compound  space group  case  functional  remark  result
single W adatom atop a coherently strained Ta monolayer on W(110)  -  -  transition-state theory on RPBE with r2SCAN+rVV10's prefactor  not checked against measurements; the added element's arrangement is assumed  single-path hopping rate in the most favorable direction at 25 °C 66 s⁻¹; single-path hopping rate in the most favorable direction at 100 °C 8200 s⁻¹; single-path hopping rate in the most favorable direction at 250 °C 2e+06 s⁻¹; single-path hopping rate in the most favorable direction at 400 °C 4.3e+07 s⁻¹
gaseous MoO2(OH)  -  name: hydroxodioxomolybdenum  binary-encounter-Bethe (BEB) theory on Hartree-Fock orbitals with an ωB97M-V threshold  not checked against measurements; Hartree-Fock's electronic state may differ from DFT's  maximum total electron-impact ionization cross section 8.09 Å²; electron energy at which the ionization cross section peaks 97 eV
the reaction CF2O* → CF2* + O* on Ir(111)  -  -  RPBE//rev-vdW-DF2  not checked against measurements  ΔE_rxn (species adsorbed separately) 0.03 eV
TiN(111), with a full layer of O in the places of the next N, and H on one O in three  -  dicarbonyl(methylcyclopentadienyl)(nitrosyl)molybdenum adsorbed, 0.93 nm² cell  RPBE//r2SCAN+rVV10  not checked against measurements  molecular adsorption energy, E(surface + molecule) − E(surface) − E(molecule) 0.11 eV
low-density amorphous structure of InGaZnO4 at 5.53 grams per cubic centimetre  -  O atom (neighbours In at 2.03 Å (which has 5 O), In at 2.09 Å (6 O), In at 2.16 Å (4 O); 3.35 Å from the defect) at an O vacancy (charge 0; the missing O was bonded to 3 In and 1 Ga; nearest metals In at 1.7 Å, Ga at 1.8 Å, In at 2.4 Å, In at 2.6 Å and Zn at 3.3 Å)  LAK with a full core hole on r2SCAN geometries  such values missed their lab check; a learned potential made the glass  change in oxygen K-edge X-ray absorption onset energy from that of the same atom without the defect -0.22 eV; O K-edge absorption centroid shift relative to the same atom without the defect 0.14 eV
aqueous [Fe(CH3N5)(OH)2(H2O)3]⁺  -  distorted octahedral, sextet, ligand bound by 1 ring N, protonated at ring N; ligand, in any protonation state: 5-aminotetrazolate  B3LYP-D4/C-PCM with no outer waters  -  highest ν_harm 3827 cm-1
surface reaction SiOC(CH3)(CHC(CH3)(O))(ads) → acac(ads) + Si(ads) on Cu(111)  -  acac: acetylacetonate  r2SCAN+rVV10//rev-vdW-DF2  not checked against measurements  ΔE_rxn (species adsorbed separately) 0.42 eV
solid Co(C14H20Si2) (C14H20Si2 has SMILES C[Si](C)(c1ccc[cH-]1)[Si](C)(C)[c-]1cccc1)  -  molecular P21 phase with a 2-formula-unit primitive cell  r2SCAN+rVV10//rev-vdW-DF2  the same calculation in rev-vdW-DF2 missed its lab check on differences between like compounds  energy of sublimation in the static-lattice approximation 115.7 kJ/mol; sublimation enthalpy at 298 K from the static energy with a −2RT correction 110.8 kJ/mol
amorphous oxide with a metal composition of In:Ga:Zn = 1:3:2  -  Ga atom (with a share of the trapped electrons; neighbours O at 1.87, 1.88 and 1.90 Å; nearest metal Ga at 2.57 Å; 1.66 Å from the defect) at an O vacancy (charge 0; the missing O was bonded to 3 Ga; nearest metals Ga at 1.4 Å, Ga at 1.7 Å, Ga at 1.9 Å, Zn at 3.5 Å and Zn at 3.5 Å)  r2SCAN  not checked against measurements; a learned potential made the glass; with the core hole its sign may differ  initial-state chemical shift of the Ga 1s binding energy from its mean in the defect-free film -0.19 eV; Ga 1s binding energy shift in the initial-state approximation, relative to the same atom without the defect -0.14 eV
PhSH adsorbed on amorphous SiO2 with 4.1 F per nm²  -  associative (non-dissociative) adsorption at 0.69 nm⁻²  r2SCAN+rVV10  one small patch, and a learned potential made the glass; the surface is metastable, as it has a lower form  shortest nonbonded S···F distance between adsorbate S and surface F 3.21 angstrom
Si(111), with one H on each top Si atom  -  etch step (*Si)3Si• + SF4(g) → (*Si)3SiF + SF3(g) (the dangling bond taking F from SF4), 1.15 nm² cell  r2SCAN+rVV10  its k-points omit Γ, so the gap may be too wide  energy of the highest occupied state of the initial slab, referenced to vacuum -5.06 eV; lowest unoccupied orbital energy of the initial slab on the absolute vacuum scale -3.96 eV
cubic CoSi (cobalt monosilicide)  P213  Ge randomly substituted for Si, defect-to-lattice-site ratio 12.0:100, corresponding to 24% of the silicon positions  PBEsol  -  shortest Ge–Ge distance 2.75 angstrom; minimum Ge–Si nearest-neighbor distance 2.72 angstrom; minimum Ge–Co nearest-neighbor distance 2.31 angstrom; shortest Si–Si distance 2.69 angstrom; minimum Si–Co nearest-neighbor distance 2.25 angstrom; shortest Co–Co distance 2.64 angstrom